Computed values

HSE06 hybrid DFT gives the (100) face of CdHg₂SeTe₂ (Imm2, orthorhombic) (slab thickness = 6.8 Å) an electron affinity (EA) of 4.10 eV.

r2SCAN meta-GGA gives the (112̄0) face of AgAlS₂ (R3̄m, rhombohedral) (slab thickness = 12.3 Å) an electron affinity (EA) of 3.97 eV.

HSE06 hybrid DFT gives the (11-20) surface of RbMnVCl6 (P312) (6.3 Å film) an electron affinity (EA) of 4.52 eV.

vdW-DF-cx gives a two-dimensional structure of GaS₂ (P1̄, triclinic) (3 layers thick) an electron affinity (EA) of 3.84 eV.

r2SCAN meta-GGA gives the (112̄0) face of SrAg₂SeTe (P3m1, trigonal) (slab thickness = 9.0 Å) an electron affinity (EA) of 3.15 eV.

HSE06 hybrid DFT predicts that a Cl dopant on a S site (ClS) (site 2 of 6) in a sheet of W₄MoS₆Te₄ (1/18 substitution) (remark: doubtful) has an electron affinity (EA) of 3.53 eV.

HSE03 gives the (001) surface of BaCdO2 (Pnma) (17.9 Å film) an electron affinity (EA) of 3.61 eV.

vdW-DF2 gives the (112̄0) face of hexagonal perovskite BaNiO₃ (slab thickness = 8.4 Å) an electron affinity (EA) of 4.59 eV.

r²SCAN+rVV10 gives the (100) surface of AgTaO3 (P4/mbm) (5.5 Å film) an electron affinity (EA) of 3.52 eV.

vdW-DF-cx gives the (010) face of La₃NPBi (P2₁/m, monoclinic) (slab thickness = 6.5 Å) an electron affinity (EA) of 1.78 eV.

DFT-LDA predicts that a sheet of BiInSb2Te6 (Pm) (2 layers) (remark: doubtful) has an electron affinity (EA) of 4.84 eV.

r2SCAN meta-GGA predicts that the (101) face of Cu₂ZrF₈ (I422, tetragonal) (slab thickness = 14.1 Å) has an electron affinity (EA) of 6.93 eV.

PBEsol+SOC predicts that the (112̄0) face of KGdS₂ (R3̄m, rhombohedral) (slab thickness = 4.0 Å) has an electron affinity (EA) of 3.08 eV.

r²SCAN+D3(BJ)-ATM+SOC predicts that the (010) face of Cd₃SSe₂ (Cc, monoclinic) (slab thickness = 19.1 Å) has an electron affinity (EA) of 4.51 eV.

HSE06 hybrid DFT predicts that the (100) face of Al₂BP₂As (I4̄m2, tetragonal) (slab thickness = 3.6 Å) has an electron affinity (EA) of 3.19 eV.

HSE06 hybrid DFT gives the (112̄0) face of MgZn₂SSe₂ (P3m1, trigonal) (slab thickness = 8.0 Å) an electron affinity (EA) of 3.28 eV.